[HSE06 hybrid DFT] hexagonal gallium mononitride, Li–Al complex (Li_Ga–Al_Ga), net spin 2 μB at charge 0 and 1 μB at charge -1: charge-state transition level (0/-) referenced to the VBM = 0.60 eV, charge-state transition level (0/-) under the CBM = 2.61 eV
[r2SCAN+rVV10] Ti adatom on freestanding 1L-MoS2 (2H, biaxial strain ε = +2%) (remark: such values missed their lab check): charge-state transition level (2+/+) referenced to the VBM = -0.07 eV, charge-state transition level (2+/+) under the CBM = 1.36 eV, (+2/+1) charge transition level relative to the vacuum level = -6.08 eV, charge-state transition level (+/0) referenced to the VBM = 0.35 eV, charge-state transition level (+/0) under the CBM = 0.94 eV, (+1/0) charge transition level relative to the vacuum level = -5.67 eV
[DD-r2SCAN] baddeleyite-type hafnium(IV) oxide, Y–Mg complex (Y_Hf–Mg_Hf), in its lowest form at each charge (remark: the pair may not be bound; its two charges lie on unlike sites or axes; not checked against measurements): charge-state transition level (-/3-) referenced to the VBM = 1.99 eV, pressure coefficient of ε(-1/-3) − E_V = 11 meV/GPa, d(E_C − E_T)/dp, -1/-3 level = -4 meV/GPa
[HSEsol] bromellite (beryllium monoxide), H–Li complex (H_i–Li_Be), in its lowest form at each charge (remark: the pair may not be bound; not checked against measurements): charge-state transition level (0/2-) referenced to the VBM = 6.40 eV, pressure coefficient of ε(0/-2) − E_V = 18 meV/GPa, d(E_C − E_T)/dp, 0/-2 level = 32 meV/GPa
[HISS] rutile germanium(IV) oxide in P4_2/mnm, Ge monovacancy (V_Ge), net spin 1 μB at charge -1 and 2 μB at charge -2, in a metastable form at charge -1 (remark: may be a broken-symmetry spin state; this method missed its lab check): charge-state transition level (-/2-) referenced to the VBM = 1.98 eV, charge-state transition level (-/2-) under the CBM = 3.06 eV
[r2SCAN meta-GGA] cubic magnesium monoxide in Fm-3m, C on the O site (C_O), net spin 2 μB at charge +2 and 3 μB at charge +1 (remark: one charge is never the lowest (negative U); this method missed its lab check): charge-state transition level (2+/+) referenced to the VBM = 0.14 eV, charge-state transition level (2+/+) under the CBM = 5.56 eV
[HSE06 hybrid DFT] zinc-blende ZnSe, P on the Se site (P_Se), net spin 0 μB at charge +1 and 1 μB at charge 0: charge-state transition level (+/0) referenced to the VBM = 0.21 eV, charge-state transition level (+/0) under the CBM = 2.21 eV
[DD-RSH-CAM] GaAlSb2 in P-4m2, As on Ga's site, an ordered alloy (remark: spin-orbit coupling matters here, and is left out): charge-state transition level (+/0) referenced to the VBM = 0.52 eV, charge-state transition level (+/0) under the CBM = 0.64 eV
[DD-r2SCAN] zinc-blende aluminium arsenide, Ti on the Al site (Ti_Al), in its lowest form at each charge (remark: not checked against measurements): charge-state transition level (0/-) referenced to the VBM = 1.77 eV, pressure coefficient of ε(0/-1) − E_V = 22 meV/GPa, d(E_C − E_T)/dp, 0/-1 level = -40 meV/GPa
[G0W0@r2SCAN + r2SCAN relaxation energies] zinc-blende ZnS in F-43m, Bi on S's site (remark: spin-orbit coupling matters here, and is left out; the host's gap may be too narrow; not converged with the cell's size; not checked against measurements): charge-state transition level (0/-) referenced to the VBM = 2.06 eV
[r2SCAN+rVV10 with HSE06 band edges] wurtzite cadmium(II) selenide, Ir on the Cd site (Ir_Cd) (remark: spin-orbit coupling matters here, and is left out; less sure for a partly filled d or f shell): charge-state transition level (+/0) referenced to the VBM = 0.78 eV, charge-state transition level (+/0) under the CBM = 0.81 eV
[HSE06 hybrid DFT] stibnite Sb2S3 in Pnma, interstitial H (remark: a lower state may be missing): charge-state transition level (+/-) referenced to the VBM = 1.32 eV, charge-state transition level (+/-) under the CBM = 0.52 eV
[r2SCAN with HSE06 band edges] orthorhombic ordered Mg0.5Zn0.5O in Pmc2_1, Re on the Mg site (Re_Mg), an ordered alloy (remark: spin-orbit coupling matters here, and is left out; less sure for a partly filled d or f shell; an unsure finite-size correction; the host's gap may be too narrow): charge-state transition level (4+/3+) referenced to the VBM = 0.67 eV, charge-state transition level (4+/3+) under the CBM = 3.20 eV, charge-state transition level (3+/2+) referenced to the VBM = 2.01 eV, charge-state transition level (3+/2+) under the CBM = 1.85 eV
[r2SCAN+rVV10 with HSE06 band edges] MgZnSe2 in P-4m2, P on Zn's site, an ordered alloy (remark: the host's gap may be too narrow): charge-state transition level (+/0) referenced to the VBM = 1.68 eV, charge-state transition level (+/0) under the CBM = 1.26 eV, charge-state transition level (0/-) referenced to the VBM = 2.33 eV, charge-state transition level (0/-) under the CBM = 0.61 eV
[r2SCAN with HSE06 band edges] cubic ordered Mg0.25Zn0.75Se in P-43m, Cr interstitial (Cr_i), an ordered alloy (remark: a lower state may be missing; less sure for a partly filled d or f shell; the host's gap may be too narrow): charge-state transition level (2+/+) referenced to the VBM = 0.79 eV, charge-state transition level (2+/+) under the CBM = 1.85 eV
[DD-r2SCAN] alpha-quartz SiO2 in P3221, Ge on Si's site next to a vacancy of Si, in its lowest form at each charge (remark: depends on the cell's size; not checked against measurements): charge-state transition level (0/-) referenced to the VBM = 5.05 eV, pressure coefficient of ε(0/-1) − E_V = -249 meV/GPa, d(E_C − E_T)/dp, 0/-1 level = 378 meV/GPa